DFT results

YCuOS [P4/nmm]; r2SCAN+rVV10; calculated band gap 1.87 eV
Nb6C3N [R3], neutral carbon on the nitrogen site, supercell of 40 atoms; r²SCAN; density of states within about 0.4 eV of the Fermi level 0.425 states/eV per atom
WCrMn4 [F-43m]; PBEsol+DMFT; largest lasting moment of a d shell in the paramagnet 0.871 μB; largest instantaneous moment of a d shell 2.295 μB
Mg3BeC2 [Pn-3m]; SG4; formation energy 0.40 eV/atom
NiPS [Pca2_1], neutral sulfur on the phosphorus site, supercell of 24 atoms; HSE12s; density of states within about 0.4 eV of the Fermi level 0.416 states/eV per atom
In2BiTe [R-3m], neutral In vacancy, 28-atom cell, from the pure elements; GGA-PBEsol; formation energy 0.65 eV
A15 Cr3Rh [Pm-3n], Y substituting for Cr, 1 in 24; MS-PBEl (remark: doubtful: it includes the strain energy of another functional's geometry); substitution energy 1.32 eV
ZnHfN2 [R-3m], (11-20) surface, 8.3 Å thick; HSE; mean distance to the nearest neighbour 1.890 Å; distance between the film's outermost nuclei 6.881 Å; shortest distance between two atoms 1.809 Å
Co2Ni3 [R-3m], (0001) surface, 10.0 Å thick; PET-OMat-S (machine-learned potential); surface energy 1.89 J/m2
Al3B4N7 [R3m], carbon incorporated on the nitrogen sublattice (site 2 of 7), x_C = 4.76%; r²SCAN; lattice constant a 2.820 Å; lattice constant c 48.20 Å; mean distance from the doped site to its 4 nearest neighbours 1.791 Å; change in volume per atom 0.675 %
In3Ga2AsSb4 [Cm], (010) surface, 8.9 Å thick; HISS; electron affinity 3.78 eV
BiBO3 [P2_1/c], antimony incorporated on the bismuth sublattice, 1/8 substitution; GGA-PBEsol (remark: doubtful: the cell isn't fully relaxed); substitution energy 0.19 eV
KMnSbCl6 [P312], neutral copper interstitial, supercell of 27 atoms; r²SCAN; net spin moment of the cell 16 μB; largest spin moment on one atom 4.522 μB
La3Pt4 [R-3], lutetium incorporated on the lanthanum sublattice, 1/12 substitution; GGA-PBEsol; density of states within about 0.4 eV of the Fermi level 0.475 states/eV per atom
Mn5Te6 [R-3]; PET-OMat-S (machine-learned potential); bulk modulus 39 GPa
TiW3N4 [Imm2], neutral nitrogen vacancy (next to 2 Ti and 4 W), supercell of 32 atoms; HSE; density of states within about 0.4 eV of the Fermi level 0.279 states/eV per atom
Ta4C2SiGe [P-6m2], neutral carbon vacancy, 32-atom simulation cell, with respect to the elemental phases; MACE-MPA-0 (machine-learned potential); formation energy 1.85 eV
La6GaSb2 [P-62m], (10-10) surface, 22.1 Å thick; HSE; density of states within about 0.2 eV of the Fermi level 1.045 states/eV per atom
Fe [Fm-3m], (111) surface, 9.8 Å thick; PBEsol+DMFT; calculated band gap 0.00 eV; vs expt.: bulk Fe (phase not stated): band gap = 0 eV (a metal, no gap)
Y3CoTe [P21/m], (010) surface, 5.8 Å film; GGA-PBEsol; work function 2.85 eV
AgSn5 [Fmmm]; rev-vdW-DF2; density of states within about 0.4 eV of the Fermi level 0.434 states/eV per atom
RbKCuAs [Ama2]; DD-r2SCANH; calculated band gap 2.24 eV
Rh2AuIn [P4/mmm], neutral rhodium vacancy, supercell of 32 atoms; r²SCAN; density of states within about 0.4 eV of the Fermi level 0.783 states/eV per atom
CoAuIn [P3m1]; GGA-PBEsol; density of states within about 0.2 eV of the Fermi level 0.775 states/eV per atom; spin polarisation near the Fermi level -38.28 %; largest spin moment on one atom 1.077 μB
CsH4AlO2F4 [C2/c], neutral aluminum interstitial, supercell of 24 atoms; r2SCAN+D3(BJ)-ATM; net spin moment of the cell 1 μB
MoPtPdNi [P4mm]; GGA-PBEsol; elastic constant C13 211.2 GPa; elastic constant C33 314.0 GPa; elastic constant C44 129.9 GPa; Poisson's ratio (Hill average) 0.327; longitudinal speed of sound in a polycrystal 5.251 km/s; transverse speed of sound in a polycrystal 2.663 km/s
Ir4Ga3Al [P4/mmm], neutral hydrogen interstitial, supercell of 32 atoms; GGA-PBEsol; density of states within about 0.4 eV of the Fermi level 0.295 states/eV per atom
Rh2Pd [P-3m1], gold incorporated on the palladium sublattice, 1/9 substitution; GGA-PBEsol; density of states within about 0.4 eV of the Fermi level 1.545 states/eV per atom
EuRu2P2 [I4/mmm], osmium incorporated on the ruthenium sublattice, 1/10 substitution; r²SCAN (remark: doubtful: it relaxed to a cell whose proportions differ from the given one's by over 8%); density of states within about 0.4 eV of the Fermi level 0.942 states/eV per atom; spin polarisation near the Fermi level 67.16 %; net spin moment of the cell 34.25 μB; largest spin moment on one atom 6.847 μB
Zr2MoN3 [C2/m], (100) surface, 11.4 Å thick; GGA-PBEsol; work function 3.73 eV
HfPtNi4 [F-43m], cobalt incorporated on the platinum sublattice, 1/4 substitution; GGA-PBEsol; substitution energy 1.57 eV
Nb4CoNi7 [P-3m1]; PET-OMat-S (machine-learned potential); volume 13.0 Å³/atom